{"compound": "bulk solid ScF3", "space_group": "Pm-3m", "system": "etch reaction ScF3(s) + CH3OH(g) → ScF2(OCH3)(g) + HF(g)", "method": "RPBE//r2SCAN+rVV10", "remark": "only r2SCAN+rVV10 has a lab check's verdict", "overall energy of reaction per atom etched [eV]": 3.00}
{"compound": "amorphous HfF4 model", "system": "reaction Hf* + 4 F* + 2 SiCl4(g) → Hf vacancy + HfF2Cl2(g) + 2 SiFCl3(g) at a top Hf atom (originally bonded to 6 F), surface area of 1.39 nm² per cell", "method": "RPBE//r2SCAN+rVV10", "remark": "r2SCAN+rVV10 missed its lab check on which materials etch; one site of one small amorphous model", "overall energy of reaction per atom etched [eV]": 0.22}
{"compound": "a-Al2O3 with an areal fluorine density of 7.2×10¹⁴ cm⁻²", "system": "reaction Al* + 3 F* + HCl(g) → Al vacancy + AlF2Cl(g) + HF(g) at a top Al atom (originally bonded to 2 O and 2 F), surface area of 1.11 nm² per cell", "method": "r2SCAN+rVV10", "remark": "this method missed its lab check on which materials etch; one patch of a glass that a learned potential made; the surface is metastable, as it has a lower form", "overall energy of reaction per atom etched [eV]": 3.54}
{"compound": "ZnF2(110)", "system": "reaction Zn* + 2 F* + NH3(g) → Zn vacancy + ZnF2(NH3)(g) at a top Zn atom (originally bonded to 5 F), 1.65 nm² cell", "method": "RPBE//r2SCAN+rVV10", "remark": "not checked against measurements", "overall energy of reaction per atom etched [eV]": 1.16}
{"compound": "α-AlF3(01-12) with one extra AlF3 formula unit", "system": "reaction Al* + 3 F* + 3 SiH4(g) → AlH3(g) + 3 SiH3F(g) at the added Al atom (originally bonded to 5 F), surface area of 1.92 nm² per cell", "method": "RPBE//r2SCAN+rVV10", "remark": "r2SCAN+rVV10 missed its lab check on which materials etch", "overall energy of reaction per atom etched [eV]": 3.70}
{"compound": "fluorinated monoclinic ZrO2(-111), with 18.0 F per nm²", "system": "reaction Zr* + 4 F* + 3 CH3OH(g) → Zr vacancy + ZrF(OCH3)3(g) + 3 HF(g) at a top Zr atom (originally bonded to already come out onto the surface, 6.4 Å from its site, and has 6 F), in a rebuilt form of the surface, 1.33 nm² cell", "method": "ωB97M-V//r2SCAN+rVV10", "remark": "r2SCAN+rVV10 missed its lab check on which materials etch; the surface has many rebuilt forms, and lower ones may exist; the surface is metastable, as it has a lower form", "overall energy of reaction per atom etched [eV]": 3.82}
{"compound": "CoCl2(10-14)", "system": "reaction Co* + 2 Cl* + 2 CH4(g) → Co vacancy + Co(CH3)2(g) + 2 HCl(g) at a top Co atom (originally bonded to 5 Cl), 1.49 nm² cell", "method": "HSE06-D3(BJ)//r2SCAN+rVV10", "remark": "r2SCAN+rVV10 missed its lab check on which materials etch", "overall energy of reaction per atom etched [eV]": 7.02}
{"compound": "ZrF4 (β polymorph), (-111) surface", "system": "reaction Zr* + 4 F* + 3 SiCl4(g) → Zr vacancy + ZrFCl3(g) + 3 SiFCl3(g) at a top Zr atom (originally bonded to 6 F), surface area of 1.80 nm² per cell", "method": "rev-vdW-DF2//r2SCAN+rVV10", "remark": "r2SCAN+rVV10 missed its lab check on which materials etch", "overall energy of reaction per atom etched [eV]": 1.26}